First-principles data

Within r2SCAN, a Si vacancy near the interface of SiO2 on Si0.75Ge0.25(110) strained to Si (2.9 Å into the Si0.75Ge0.25 from interface 1, at a site bonded to 2 Ge + 2 Si) (remark: one site in one model; one charge is only metastable; includes a wider rearrangement of the stack; its rebonding leaves an atom further out short of a bond; not converged with the cell's size; the same calculation in HSE06 missed its lab check) is found to have an ε(+1/0) − E_VBM, Si₀.₇₅Ge₀.₂₅ of -0.35 eV.